Calculated properties

We ran LAK ΔSCF on r2SCAN geometries on a W atom (bonded to 1 O at 2.05 Å and 10 W at 2.70 to 3.21 Å; bonded to the added O; 4.4 Å into the electrode from the electrode's other outer plane) at interstitial O (3.6 Å into the electrode from the electrode's outer plane) in a stack of amorphous SiO2 between W(110) electrodes with 1.8 more O per nm² (remark: atoms' shifts narrowly missed their lab check; one small model of the interface; the stack has a lower, rebuilt form) and found that its core-level W 4f binding-energy shift (relative to the same atom without the defect) is 0.27 eV.
When the reaction 1/2 N2(g) → N(surface) on InP (110) surface, bare before adsorption, with 1.4 × 10¹⁴ N atoms/cm² adsorbed (A = 1.47 nm² per surface cell) is calculated with rev-vdW-DF2//r2SCAN+rVV10 (remark: r2SCAN+rVV10 missed its lab check on metals; a rebuilt layer, which a real surface needn't reach; this coverage is unstable against its neighbours, or a lower structure was missed), the mean reaction energy (from zero up to this coverage) is 0.69 eV.
We ran HSE06 on r2SCAN geometries on In-doped CdTe (F-43m, 9.0×10²⁰ cm⁻³, 6.25% of Cd sites substituted) (regular array of uncharged dopant atoms, r2SCAN+rVV10-optimized cell of the undoped host, spin-orbit effects omitted) (remark: not checked against measurements; unreliable, as the coarse k-mesh may polarize the carriers falsely; its carriers are neither clearly free nor bound) and found that its magnetic moment per dopant is 1 μB, its magnetic moment on In is 0.27 μB and its magnetic moment on In's neighbors is 0.40 μB.
When an O atom (neighbours Ga at 1.86 Å (which has 4 O), Ga at 1.88 Å (4 O), Zn at 1.90 Å (4 O)) in In-Ga-Zn oxide (amorphous, 1:3:6 metal atomic ratio) (non-defective cell, melt-quench realization 5, spectrum broadened by 1 eV, photon energies calibrated using the experimental ZnO peak) is calculated with LAK with a full core hole on r2SCAN geometries (remark: such values missed their lab check; a learned potential made the glass), the onset of the O K-edge absorption (where the cross-section reaches 0.25 Mb) is 532.76 eV, the centroid of the O K-edge absorption (over 528 to 548 eV) is 538.63 eV, the peak energy of the O K-edge absorption (1st of 2 peaks) is 535.1 eV and the peak energy of the O K-edge absorption (2nd of 2 peaks) is 546.8 eV.
When a C atom (in C3H8N; bonded to 3 H and N) of reacted Zr(NEtMe)4 (split into C9H24N3Zr (on Mo and O) and C3H8N (on Mo)) on p(2×1)-O/Mo(110) (0.5 ML, threefold hollow) (adsorbed at a surface density of 0.55 × 10¹⁴ per cm²) is calculated with PBEsol ΔSCF on r2SCAN+rVV10 geometries (remark: its lab check passed, but had no case like this; other products may be lower), the core-level C 1s binding energy (from the Fermi level, calibrated to one measured line) is 284.94 eV.
When a shorted capacitor of polar (Pca21) Hf0.5Zr0.5O2 (001) between O-ended RuO2(100) electrodes (8 cation planes thick, ordered alloy, rutile RuO2 strained to fit the film, abrupt single-domain model, polarization counted from cubic fluorite, with 1/2 N added for each outermost cation at its top interface, polarized toward the top interface, at the interface that the polarization points toward) is calculated with r2SCAN+rVV10 (remark: not checked against measurements; the film reconstructed here), the areal density of contacts from the film's N to the electrode's Ru is 2.5 per nm², the shortest length of contacts from the film's N to the electrode's Ru is 1.64 Å, the mean length of contacts from the film's N to the electrode's Ru is 1.73 Å, the areal density of contacts from the film's O to the electrode's Ru is 5.0 per nm², the shortest length of contacts from the film's O to the electrode's Ru is 1.88 Å and the mean length of contacts from the film's O to the electrode's Ru is 2.00 Å.
When Pt on Y's site in rhombohedral YOF (R-3m) is calculated with HSE06 (remark: spin-orbit coupling matters here, and is left out; less sure for a partly filled d or f shell; the host's gap may be too narrow), the transition level above valence band (-1/-3) is 4.63 eV and the transition level below conduction band (-1/-3) is 2.01 eV.
When CO adsorbed on fluorinated wurtzite ZnO(0001), with 5.6 bridging F per nm² (coverage 0.92 per nm², intact) is calculated with r2SCAN+rVV10 (remark: not checked against measurements; the slab has an unscreened polarization field), the adsorption energy (negative if bound) is -0.52 eV.